Computed values

According to r²SCAN, Ca3Hf2O7 [Cmcm] has a net magnetization of 0.0 μB per atom.

At the r²SCAN level, Ti4NbIn3 [Cmmm] shows a net magnetization of 0.0 μB per atom.

According to r²SCAN, layered LiNbO2 has a net magnetization of 0.0 μB per atom.

At the PBE0 level, ABW-type RbAlSiO4 shows a net magnetization of 0.0 μB per atom.

According to r²SCAN, Sc2TiN3 [I4/mmm] has a net magnetization of 0.0 μB per atom.

At the r²SCAN level, Rb2LiSbCl6 [Fm-3m] shows a net magnetization of 0.0 μB per atom.

According to r²SCAN, ordered Hf0.25Zr0.75 [P63/mmc] has a net magnetization of 0.0 μB per atom.

According to HSE, Ga8As7P [F-43m] has a net magnetization of 0.0 μB per atom.

At the r²SCAN level, ThMg2 [Fd-3m] shows a net magnetization of 0.0 μB per atom.

According to r2SCAN+rVV10, Na3(BH4)2 [R-3m] has a net magnetization of 0.0 μB per atom.

At the r²SCAN level, MnRu2Al3 [P4/mmm] shows a net magnetization of 0.0 μB per atom.

According to r²SCAN, Fe9ZnGe2 [I4/mmm] has a net magnetization of 1.9 μB per atom.

According to r²SCAN, BaPdH3 [P63/mmc] has a net magnetization of 0.0 μB per atom.

According to HSE, Sr4V4O11 [C2/m] has a net magnetization of 0.0 μB per atom.

According to r²SCAN, La5Ti2O12 [C2/m] (remark: the magnetic order is undecided) has a net magnetization of 0.1 μB per atom.

At the r²SCAN level, La5Pt6 [Cmmm] shows a net magnetization of 0.0 μB per atom.

At the r²SCAN level, BaTe3 [P-421m] shows a net magnetization of 0.0 μB per atom.

According to r2SCAN+rVV10, MgZr(PO4)2·4H2O [P-1] has a net magnetization of 0.0 μB per atom.

According to r2SCAN+U, TlFeO3 [Pnma] has a net magnetization of 0.0 μB per atom.

According to r2SCAN+rVV10, CdIn4As4Se [R3m] has a net magnetization of 0.0 μB per atom.

According to r²SCAN, NdPtIn [P-62m] (remark: 4f moments left out) has a net magnetization of 0.0 μB per atom.

According to r2SCAN+rVV10, SiSe [Cmc21] has a net magnetization of 0.0 μB per atom.

According to r2SCAN+rVV10, Sr2MgH6 [P-3m1] has a net magnetization of 0.0 μB per atom.

According to r2SCAN+rVV10, rhombohedral GeSb2Te4 has a net magnetization of 0.0 μB per atom.

At the HSE level, YBO3 [R-3c] shows a net magnetization of 0.0 μB per atom.

At the r2SCAN+rVV10 level, monoclinic CaC2-III shows a net magnetization of 0.0 μB per atom.

At the r²SCAN level, NiZnAl4 [I4/mcm] shows a net magnetization of 0.0 μB per atom.

At the r²SCAN level, La3YO6 [Cm] shows a net magnetization of 0.0 μB per atom.

At the r²SCAN level, Ti8Sb [I4/mmm] shows a net magnetization of 0.0 μB per atom.

At the r2SCAN+rVV10 level, SrGa2Ge2O8 [P21/c] shows a net magnetization of 0.0 μB per atom.

At the r2SCAN+rVV10 level, MgZn3Te4 [I-42m] shows a net magnetization of 0.0 μB per atom.

According to r²SCAN, triclinic CaGe2O5 has a net magnetization of 0.0 μB per atom.